Simulation summary

## BaInBi [P3m1]
DFT-r2SCAN results
lattice constant a: 4.901 Å
lattice constant c: 5.481 Å
density: 6.716 g/cm³
mean distance to the nearest neighbour: 3.223 Å
mean distance from In to its 6 nearest neighbours: 3.293 Å

## Zn6Au2Ir [C2/m]
SOGGA results
remark: doubtful: it includes the strain energy of another functional's geometry
formation energy: -0.21 eV/atom

## Fe4MnCuO8 [F-43m], point defect Mn_Fe⁰, 28 atoms per supercell
DFT-r2SCAN results
mean outward shift of the defect site's first shell of neighbours: -0.096 Å
largest shift of a host atom: 0.107 Å

## Ru2Os3CrV6 [Immm]
PET-OMat-S (machine-learned potential) results
volume: 13.5 Å³/atom

## Pd8Mg [I4/mmm]
EAM (force field) results
lowest optical phonon at the zone centre (negative if imaginary): 89.87 cm⁻¹

## Ba2EuReO6 [Fm-3m], (110) surface, 11.9 Å film
DFT-PBEsol results
remark: not the ground state
mean distance to the nearest neighbour: 2.119 Å
distance between the film's outermost nuclei: 11.06 Å
shortest distance between two atoms: 1.800 Å

## (110) Fe5Ta4Sc surface [P4/mmm], 8.6-Å-thick slab
DFT-HSE06 results
net magnetic moment: 0.50 μB/atom

## Cr3Si-type Nb3Sb, point defect Zr_Nb, on 1 of 24 sublattice sites
DFT-r2SCAN results
density of states within about 0.4 eV of the Fermi level: 0.756 states/eV per atom

## (11-20) ScLuLa2O6 surface [P-6m2], 3.8-Å-thick slab
DFT-HSE06 results
electron affinity: 1.59 eV

## TiNaS2, (11-20) thin film, ca. 10 Å thick
TM results
density of states within about 0.2 eV of the Fermi level: 0.430 states/eV per atom

## Th3P4-type La3Te4, point defect Se_Te, on 1 of 16 sublattice sites
DFT-HSE06 results
substitution energy: -0.51 eV

## RuY3O7 [C222_1], point defect Lu_Y (6-fold site), on 1 of 12 sublattice sites
r²SCAN+D3(BJ)-ATM results
remark: not the ground state
net spin moment of the cell: 12 μB
largest spin moment on one atom: 1.781 μB

## NiPSe3 [C2/m], sheet, 1 layer
DFT-HSE06 results
remark: not the ground state; doubtful: it includes the strain energy of another functional's geometry
formation energy: -0.43 eV/atom

## ordered In0.625Al0.375Sb [Pm], point defect V_Sb⁰ (site 5 of 8), 32 atoms per supercell
DFT-r2SCAN results
mean outward shift of the defect site's first shell of neighbours: -0.235 Å
largest shift of a host atom: 0.844 Å

## Ta2Zr4C5 [C2/m], point defect Ge_C (site 2 of 3), on 1 of 15 sublattice sites
DFT-PBEsol results
density of states within about 0.4 eV of the Fermi level: 0.302 states/eV per atom

## GaCo3Mn2 [P-3m1], point defect Mn_Co⁰ (next to 3 Ga and 5 Mn), 36 atoms per supercell
DFT-PBEsol results
remark: doubtful
density of states within about 0.4 eV of the Fermi level: 0.679 states/eV per atom
spin polarisation near the Fermi level: 71.25 %
net spin moment of the cell: 46.01 μB
largest spin moment on one atom: 2.675 μB